Computed values

Compound  Case  Functional  Remark  Result
non-crystalline InGaZnO4 formed by cooling at 3 kelvin per picosecond  O atom (bonded to 1 In and 3 Zn; 2.88 Å from the defect) at an O vacancy (charge +2; the missing O was bonded to 1 In, 1 Ga and 1 Zn; nearest metals Zn at 2.2 Å, Ga at 2.5 Å, In at 2.7 Å, Ga at 3.2 Å and In at 3.4 Å)  HSE06 on r2SCAN geometries  such values missed their lab check; a learned potential made the glass  ¹⁷O quadrupole coupling C_Q (eQV_zz/h) -2.72 MHz
hydroxylated α-cristobalite SiO2(101) (single silanols, 4.9 OH/nm²)  C atom (in C4H12NOSi; bonded to 3 H and O) of the adsorbed product of the step O-SiMe2(NMe2)* + N2O → O-SiMe(NMe2)(OMe)* + N2 (earlier: SiMe2(NMe2)2 binds at O-H and loses NMe2 as HNMe2), adsorbate coverage of 0.61 per nm²  HSE06 ΔSCF on r2SCAN+rVV10 geometries  its lab check passed, but had no case like this; the product may have lower forms  C 1s binding energy (referenced to the vacuum level of the adsorbate-free surface, calibrated to one measured line) 292.40 eV